| Compound | Space group | Method | Ti 3d orbital occupancy per atom | Barycentre of the filled part of the Ti 3d band referenced to the Fermi energy [eV] | Cr 3d orbital occupancy per atom | Barycentre of the filled part of the Cr 3d band referenced to the Fermi energy [eV] | Pd 4d orbital occupancy per atom | Barycentre of the filled part of the Pd 4d band referenced to the Fermi energy [eV] |
|---|---|---|---|---|---|---|---|---|
| Ti4CrPd3 | P4/mmm | r2SCAN | 2.8 | -1.84 | 5.2 | -1.78 | 9.2 | -3.86 |